Computed values

Crystal, Case, Theory, Remark, BE(O 1s) relative to E_vac of the surface prior to adsorption (single-line experimental calibration) [eV], ΔBE(O 1s) vs. the substrate peak [eV]
amorphous Al2O3 with 7.2 OH per nm², "surface O atom (bonded to 3 Al; accepting an H bond from O; 2.9 Å below the adsorbate-free surface's top heavy atom) beside intact adsorbed InMe3, coverage 0.90 per nm²", PBEsol ΔSCF on r²SCAN+rVV10 geometries, "its lab check passed, but had no case like this; one small patch, and a learned potential made the glass; the surface is metastable, as it has a lower form; at best metastable, as a reacted form is lower; a bond of the surface opens", 536.10, 0.05